{"formula": "fcc Cu (perfect crystal)", "case": "smallest cell, too small to slip, elongated along the normal to (335) at 0 K without lateral cell relaxation or shear, tensile stress counted positive", "xc": "DFT (r2SCAN)", "tensile stress at 18% strain [GPa]": 23.0, "tensile stress at 21% strain [GPa]": 23.5, "tensile stress at 22.5% strain [GPa]": 23.5, "tensile stress at 23.25% strain [GPa]": 23.5, "tensile stress at 24% strain [GPa]": 23.5, "tensile stress at 27% strain [GPa]": 23.0}
{"formula": "interstitial B at the Σ5 (310)[001] symmetric tilt grain boundary in CsCl-type NiAl", "case": "112-site bicrystal, 5.7 Å wide at its narrowest, GBs every 13 Å, one B atom per 0.52 nm² of GB, strained along the GB normal at 0 K with lateral lattice constants fixed, ε = 0 at the pristine bicrystal length, positive = tensile", "xc": "DFT (r2SCAN)", "tensile stress at 18% strain [GPa]": 23.4}
{"formula": "Ga substituting for Al at the Σ7 (321)[-111] symmetric tilt grain boundary in fcc Al", "case": "one Ga atom per 0.30 nm² of boundary, pulled along its normal at 0 K with the lateral lattice held, 52-site bicrystal 4.9 Å across at its narrowest with boundaries 14 Å apart, strain counted from the clean bicrystal's length, tension positive", "xc": "RPBE", "tensile stress at 16.5% strain [GPa]": 7.3}
{"formula": "Σ11 (113)[1-10] symmetric tilt grain boundary in fcc Ir", "case": "0 K tensile test along the boundary normal without Poisson contraction, 22-site bicrystal, smallest width 2.7 Å, boundary separation 13 Å, cutoff energy 450 eV, strain referenced to the pristine bicrystal length, tensile positive", "xc": "DFT (r2SCAN)", "remark": "not fully relaxed; a rearranged structure's, as it has already given way in part", "tensile stress at 21.75% strain [GPa]": 26.7, "tensile stress at 22.5% strain [GPa]": 24.4, "tensile stress at 27% strain [GPa]": 22.5, "tensile stress at 30% strain [GPa]": 22.3}